DFT results

Calculations on tetragonal SrCaTi2O6 (I-42m) (-2.4% (001) biaxial strain) with BLYP yield a computed smallest direct gap of 2.385 eV.